First-principles data

With r2SCAN+rVV10//rev-vdW-DF2, we obtain for CH2NCCH adsorbed on Ru(10-11) (remark: the same calculation in rev-vdW-DF2 missed its lab check) a binding energy to the surface (negative if bound) of -5.02 eV and a reaction energy to form it from the gases CH4, NH3 and H2 of 3.00 eV.
Calculations on CH4 on aminated monoclinic-phase HfO2(001), 3.8 μ₂-NH2 and 3.8 μ₂-OH per nm² (molecular adsorption, coverage 0.95 nm⁻²) with RPBE-D3//r2SCAN+rVV10 (remark: not checked against measurements; the surface is metastable, as it has a lower form) yield a ΔE_ads (negative means binding) of -0.24 eV.
Calculations on AlMe2(OiPr) adsorbed on β-Si3N4(0001) with 6.0 NH2 and 6.0 NH per nm² (molecular adsorption, coverage 0.67 nm⁻²) with RPBE-D3//r2SCAN+rVV10 (remark: not checked against measurements; counts from the monomer, though the vapour can be largely dimers) yield a ΔE_ads (negative means binding) of -1.69 eV.
With rev-vdW-DF2//r2SCAN+rVV10, we obtain for ZrCl4 on the pristine bixbyite Y2O3 (111) surface (molecular adsorption, coverage 0.52 nm⁻²) (remark: not checked against measurements) a ΔE_ads (negative means binding) of -3.46 eV.
With r2SCAN+rVV10, we obtain for Hf(OMe)4 adsorbed on amorphous SiO2 with 2.1 OSiMe3 and 2.1 OH per nm² (molecular adsorption, coverage 0.69 nm⁻²) (remark: not checked against measurements; one small patch, and a learned potential made the glass; counts from the monomer, though the vapour can be largely dimers; the surface is metastable, as it has a lower form; at best metastable, as a reacted form is lower in r2SCAN+rVV10) a ΔE_ads (negative means binding) of -1.25 eV.
With ωB97M-V//r2SCAN+rVV10, we obtain for HexSH adsorbed on amorphous Si2N2O with 1.7 NH2, 3.4 OH and 3.4 NH per nm² (molecular adsorption, coverage 0.85 nm⁻²) (remark: not checked against measurements; one small patch, and a learned potential made the glass; the surface is metastable, as it has a lower form) a ΔE_ads (negative means binding) of -0.82 eV.
Calculations on tmeda adsorbed on Co(0001) (tmeda: tetramethylethylenediamine) with rev-vdW-DF2 (remark: this method missed its lab check) yield a binding energy to the surface (negative if bound) of -1.45 eV and a reaction energy to form it from the gases CH4, NH3 and H2 of 4.30 eV.
Calculations on AlMeCl2 adsorbed on bare anatase TiO2(101) (molecular adsorption, coverage 0.86 nm⁻²) with rev-vdW-DF2//r2SCAN+rVV10 (remark: not checked against measurements; counts from the monomer, though the vapour can be largely dimers) yield a ΔE_ads (negative means binding) of -2.24 eV.
With ωB97M-V//r2SCAN+rVV10, we obtain for EtCpH adsorbed on hydroxylated α-Al2O3(0001), with 15.3 bridging OH per nm² (molecular adsorption, coverage 0.73 nm⁻²) (remark: not checked against measurements) a ΔE_ads (negative means binding) of -0.80 eV.
Calculations on HfCp(NMe2)3 adsorbed on bare AlN(10-10) (molecular adsorption, coverage 0.59 nm⁻²) with r2SCAN+rVV10 (remark: not checked against measurements; partly dissociated, with a bond stretched by over 18%; at best metastable, as a reacted form is lower in r2SCAN+rVV10) yield a ΔE_ads (negative means binding) of -4.24 eV.
Calculations on MoCl3 adsorbed on Mo(110) with RPBE//rev-vdW-DF2 (remark: the same calculation in rev-vdW-DF2 missed its lab check; some starts fell apart, so it may be short-lived) yield a binding energy to the surface (negative if bound) of -3.21 eV and a ΔE_f (vs. Mo(s), HCl(g), H2(g)) of -2.63 eV.
Calculations on Al(CH3)I2 adsorbed on Al-terminated Al3Ti(110) with r2SCAN+rVV10//rev-vdW-DF2 (remark: the same calculation in rev-vdW-DF2 missed its lab check; some starts fell apart, so it may be short-lived) yield a binding energy to the surface (negative if bound) of -2.09 eV and a formation energy (reference phases: Al(s), CH4(g), HI(g), H2(g)) of -3.42 eV.